{"compound": "TaMn3Ni12", "space_group": "P4/mmm", "method": "r2SCAN meta-GGA", "mean net atomic charge of Ta from Bader analysis [e]": 1.36, "mean net atomic charge of Mn from Bader analysis [e]": 0.69, "mean net atomic charge of Ni from Bader analysis [e]": -0.28}
{"compound": "Li4DyHo3S8", "space_group": "R-3m", "method": "r2SCAN shifted to the HSE06 gap", "n_∞": 2.33, "optical dielectric constant": 5.42, "refractive index at a wavelength of 589 nm": 2.44, "long-wavelength Δn": 0.097, "birefringence at a wavelength of 589 nm": 0.119, "Abbe number V_d": 15}
{"compound": "Li3Fe2GaO6", "space_group": "P-3m1", "method": "r2SCAN+U", "calculated bandgap energy [eV]": 1.8}
{"compound": "Ba2Sn3Ge2", "space_group": "C2/m", "method": "r2SCAN meta-GGA", "Ge quadrupolar coupling magnitude [MHz]": 8.59, "highest NQR transition frequency for Ge [MHz]": 1.42}